| Crystal | Space group | System | Theory | Remark | Result |
|---|---|---|---|---|---|
| Hf$_2$SiAsTe$_2$ | - | V$_\text{Si}$[0] center in a sheet, 54-atom cell, from the pure elements | TM | doubtful: it includes the strain energy of another functional's geometry | ΔE$_f$ 1.32 eV |
| tetragonal TaNb$_{14}$Sn | P4/mmm | V$_\text{Nb}$[0] center (site 4 of 5), 32-atom cell | r²SCAN+SOC | - | density of states within about 0.4 eV of the Fermi energy 1.023 states/eV per atom |
| orthorhombic Cs$_2$AgAuCl$_5$F | Fmm2 | - | HSE | - | average volume per atom 30.5 A^3/atom |
| tetragonal Cu$_2$PdGeSe$_4$ | I$\bar{4}$2m | P$_\text{Se}$ center, 1 in 16 | HSE | doubtful: the cells may differ in a second way, such as a distortion that only some of them made, so their differences needn't come from the stated change | density of states within about 0.4 eV of the Fermi energy 0.238 states/eV per atom |
| alpha-Cu$_2$As$_2$O$_7$ | - | V$_\text{O}$[0] center (site 3 of 4), 44-atom cell, from the pure elements | SevenNet-l3i5 (machine-learned potential) | not the ground state | ΔE$_f$ 1.25 eV |
| monoclinic Ti$_5$TaN$_6$ (010) surface | C2/m | 9.0 Å film | vdW-DF-cx | - | work function Φ 2.81 eV |
| CaInAlS4 | Cmcm | neutral Ca-on-In antisite, 28-atom cell | TM | doubtful | total magnetization of the cell 0.333 μB; max. atomic spin moment m$_s$ 0.092 μB |
| monoclinic Ga$_2$Al$_3$P$_5$ | C2 | Ge$_\text{Al}$ center (site 2 of 2), 1 in 9 | r²SCAN | - | a 12.21 Å; cell parameter along the b axis 5.470 Å; lattice constant c 8.654 Å; mean dopant–neighbour distance over the 4 closest atoms 2.392 Å; relative change in mean atomic volume 0.045 % |
| monoclinic B$_4$P$_2$AsSb | Cm | Ge$_\text{As}$ center, 1 in 4 | r²SCAN | - | substitution energy 0.98 eV |
| YVO3 | Pnma | - | HSE12s | - | total magnetic moment per atom 0.40 μB/atom |
| Hf2VC3 | I4/mmm | (110) surface, 9.0 Å film | optB88-vdW | - | work function Φ 3.78 eV |
| monoclinic BaV$_2$O$_6$ (010) surface | P2$_1$/c | 5.3 Å film | LDA+U | - | electron affinity 3.54 eV |
| trigonal Zr$_6$CO$_2$ | P$\bar{3}$1m | - | SevenNet-0 (machine-learned potential) | - | incompressibility 145 GPa |
| hexagonal Ni$_2$AuIn (10$\bar{1}$0) surface | P6mm | 14.6 Å film | HSE | - | work function Φ 4.40 eV |
| trigonal Hf$_3$TaSe$_8$ | P$\bar{3}$m1 | Ta$_\text{i}$[0] center, 36-atom cell | r²SCAN+D3(BJ) | - | greatest distance moved by any host atom 0.156 Å |
| orthorhombic Ga$_5$AlP$_2$As$_4$ | Pmm2 | Al$_\text{Ga}$[0] center (site 4 of 5), 24-atom cell, from the pure elements | r²SCAN | - | ΔE$_f$ -0.39 eV |
| Pb2CdHgSn4Se8 | P2/m | - | WC | doubtful: it includes the strain energy of another functional's geometry | mixing energy relative to PbCdSn$_2$Se$_4$ and PbHgSn$_2$Se$_4$ in the Cccm structure -1.454 meV atom⁻¹ |
| monoclinic Sr$_3$PdCu (010) surface | P2$_1$/m | 8.3 Å film | DFT-LDA | - | density of states within about 0.2 eV of the Fermi energy 0.539 states/eV per atom |
| monoclinic ScTi$_7$Ni$_4$ | Cm | close pair | GGA-PBEsol | - | density of states within about 0.4 eV of the Fermi energy 1.380 states/eV per atom; pairwise interaction energy ΔE$_{int}$ (positive = repulsive) -0.417 eV |
| hexagonal Ba$_7$F$_{12}$Cl$_2$ | P$\bar{6}$ | Br$_\text{Cl}$ center (18-fold site), 1 in 4 | GW (G0W0@r²SCAN) | - | calculated max. energy gap near E$_F$ 8.813 eV; calculated occupied-unoccupied gap 8.813 eV |
| HfPt$_3$Se$_8$ | - | Fe$_\text{Pt}$ center (site 2 of 2) in a sheet, 1 in 9 | SOGGA | - | work function Φ 5.10 eV |
| monoclinic Ag$_2$FeGeSe$_4$ | Pm | Sb$_\text{Ge}$ center, 1 in 4 | r²SCAN | doubtful: the moment doesn't fit the electron count, so bands are partly filled on this k-mesh | total magnetization of the cell 0.888 μB; max. atomic spin moment m$_s$ 3.433 μB |
| monoclinic PbSnO$_3$ (100) surface | C2/m | 12.5 Å film | r²SCAN | - | specific surface energy 0.39 J/m^2 |
| Sr4Zn | Pm-3m | neutral Zn vacancy, 35-atom cell, Sr-rich | DFT-LDA | doubtful: it includes the strain energy of another functional's geometry | ΔE$_f$ 1.05 eV |